compound, space group, case, lab value, functional, remark, result
La3IrPd2Sn3, P-62m, "neutral La interstitial, 27-atom cell", -, AM05, -, density of states within about 0.4 eV of the Fermi level 0.505 states/eV per atom
Ga2AlAsTe3, Cm, -, -, MS0, doubtful, hole mass (harmonic mean over directions) 0.320 m_e
chalcopyrite AgInS2, I-42d, -, band gap 1.9 eV (chalcopyrite), HSE06, -, theoretical widest gap near the Fermi level 1.517 eV; theoretical gap between filled and empty levels 1.517 eV
La-Y-Au compound La3Y2Au3, -, "(001)-oriented slab, with a thickness of about 11 Å, orientation given in the ordered crystal's own axes", -, WC, -, work function 2.0 eV